With HISS, we obtain for hafnium selenide (Hf3Se2) [I4/mmm, No. 139] a calculated bandgap of 0.00 eV.
With r²SCAN+D4+SOC, we obtain for indium(I) sulfide [Cmcm, No. 63] ((001) in-plane biaxial strain of -1.5%) a volume of 23.6 Å3/atom.
Calculations on intermetallic VRh [Pm-3m, No. 221] with DFT-PBEsol yield a density of 9.424 g/cm³, a mean NN distance of 2.602 Å, an a-axis lattice constant of 3.004 Å and a mean bond length between the Rh site and its 8 nearest neighbours of 2.602 Å.
With SevenNet-0 (machine-learned potential), we obtain for InGa3N4 [P-43m] (+2% uniaxial strain along [110]) a volume of 12.9 Å3/atom.